| crystal | case | theory | remark | segregation energy at the most stable site, relative to a substitutional site in bulk Cu (negative = favorable segregation) [eV] |
|---|---|---|---|---|
| Cl solute at the fcc Cu Σ5 (001) twist grain boundary | 1 solute atom per 0.64 nm² | RPBE | the same calculation in r2SCAN missed its lab check | -0.76 |